Simulation summary

transition-state theory on ωB97M-V//r²SCAN+rVV10 (no better than guessing on published processes) run on Si(100)-(2×1), with one H on each dimer atom versus methylated amorphous SiO2 (a model of SiOCH), with 2.8 Si-CH3 and 1.4 OH per nm², initial uptake of SiH2I2 after the inhibitor (dimethylamino)trimethylsilane (100 Pa; a full layer wherever it stays), precursor at 10 Pa (remark: r2SCAN+rVV10 missed its lab check on sticking probabilities; first steps on ideal surfaces, not a film's selectivity; one patch of a glass that a learned potential made; the limits are for a further step that takes 1 s or no time; the slab may have a lower form; this approach missed its lab check on selectivity; uptake on H-terminated Si is rough; uptake on SiOCH may be too low) finished: lower bound on log10 of the ratio of the uptake rate on H-terminated Si to that on SiOCH at 250 °C = -2.8, lower bound on log10 of the ratio of the uptake rate on H-terminated Si to that on SiOCH at 400 °C = -1.9, lower bound on log10 of the ratio of the uptake rate on H-terminated Si to that on SiOCH at 550 °C = -1.4, upper limit on the base-10 logarithm of the ratio of precursor uptake rates on hydrogen-passivated silicon versus SiOCH at 250 °C = -1.3, upper limit on the base-10 logarithm of the ratio of precursor uptake rates on hydrogen-passivated silicon versus SiOCH at 400 °C = -0.8, upper limit on the base-10 logarithm of the ratio of precursor uptake rates on hydrogen-passivated silicon versus SiOCH at 550 °C = -0.4